Computed values

## low-density amorphous InGaZnO$_{4}$ (5.53 g/cm³), O atom (bonded to 1 In and 2 Ga; 2.83 Å from the defect) at an O vacancy (charge +2; the missing O was bonded to 2 In and 1 Ga; nearest metals In at 2.1 Å, In at 2.5 Å, Ga at 2.6 Å, Ga at 3.2 Å and Zn at 3.6 Å)
DFT (r2SCAN) results
remark: not checked against measurements; a learned potential made the glass; includes a lasting rearrangement of the glass; without the cell's charged background, about 0.2 eV higher per unit of positive charge; with the core hole its sign may differ
initial-state O 1s binding-energy shift (relative to its element's mean in the defect-free film): -0.21 eV
initial-state O 1s binding-energy shift (relative to the same atom without the defect): 0.11 eV